Simulation summary

crystal & symmetry & case & method & remark & result \\
\hline
CaO$_5$Sr$_4$ & R-3m & - & DFT-HSE06 & - & magnetic moment per atom 0.00 μB/atom \\
Cu16HgZn7Ge8S32 & P-42m & - & r2SCANh & - & atomic volume 18.7 Å³/atom \\
YTiNi & P4/nmm & (001) surface, no spin & DFT-r2SCAN & - & workfunction 2.57 eV \\
N$_2$YZr & R-3m & - & DFT-r2SCAN & - & magnetic moment per atom 0.00 μB/atom \\
CaIn$_5$O$_8$ & F-43m & - & DFT-r2SCAN & - & ΔH$_f$ -1.96 eV atom⁻¹ \\
CrCu$_{24}$S$_{32}$Sn$_3$W$_4$ & I-42m & - & DFT-r2SCAN & the magnetic order is undecided & magnetic moment per atom 0.00 μB/atom \\
Ge$_2$Pd$_5$Tb$_2$ & P4/mmm & - & DFT-r2SCAN & - & atomic volume 17.7 Å³/atom \\
AsNa$_{16}$Rb$_8$Sb$_7$Se$_{32}$ & I-42m & (100) slab & DFT-r2SCAN & - & surface energy 0.27 J/m2 \\
CuHf$_2$Pt & P2$_1$/m & - & DFT-r2SCAN & - & density 14.33 g/cm3; energy relative to the most stable decomposition products 3 meV/atom; cohesive energy E$_c$ 6.27 eV atom⁻¹; D(E$_F$) 0.57 per eV per atom \\
BiTeTi$_3$ & P4/nmm & - & DFT-r2SCAN & - & atomic volume 23.3 Å³/atom \\
NaDySe2 & R-3m & - & DFT-HSE06 & 4f levels left out & calculated minimum direct energy gap 3.65 eV \\
Br$_3$Te$_2$Y$_4$ & P-3m1 & - & optB86b-vdW & - & atomic volume 29.0 Å³/atom \\
S$_3$ScSi & P-31m & - & DFT-HSE06 & - & calculated VBM–CBM gap 2.02 eV \\
AlCuHg$_2$S$_4$ & I-4 & (001) slab & r2SCAN+rVV10 & may be polar & surface energy 0.63 J/m2 \\
PPt$_3$Y & P4mm & (111) slab & DFT-r2SCAN & - & adsorption energy of intact H$_2$S (r²SCAN) -0.76 eV \\
(10-10) AgPr5Sn3 surface & P63/mcm & - & r2SCAN+rVV10 & - & workfunction 3.88 eV \\
AgTa$_2$Te$_4$ & Pm & - & r2SCAN+rVV10 & - & atomic volume 25.7 Å³/atom \\
STa$_2$ & P4/nmm & - & r2SCAN+rVV10 & - & rigidity modulus 71 GPa; Young's modulus (Y) 174 GPa \\
Fe$_7$Ni$_3$ & C2/m & B at an interstitial site (B$_{\mathrm{i}}$) & DFT-r2SCAN & - & binding energy E$_b$ of one inserted B atom -0.51 eV; volume occupied by a single inserted B atom 7.7 Å3; difference in total cell magnetic moment (with minus without one interstitial B atom) -1.87 μB \\
Co$_5$GaMn$_6$ & P3m1 & - & DFT-r2SCAN & - & largest site-resolved magnetic moment 3.31 μB; net magnetization 1.51 T; abs(P(E$_F$)) 46 %; ferromagnetic stabilization energy relative to the lowest competing magnetic order -114 meV per magnetic atom \\
Na$_2$Se$_3$Sn & P2$_1$/c & - & r2SCAN+rVV10 & - & atomic volume 27.3 Å³/atom \\
AgPTe & Pnma & neutral vacant Ag site (VAg), Ag-rich & DFT-r2SCAN & - & defect formation enthalpy ΔH$_f$ 0.20 eV \\
RhSbZr & F-43m & - & DFT-r2SCAN & - & atomic volume 20.8 Å³/atom \\
CaGeO$_5$Sn & C2/c & - & DFT-HSE06 & - & calculated minimum direct energy gap 4.51 eV; calculated fundamental gap including spin–orbit effects 4.50 eV \\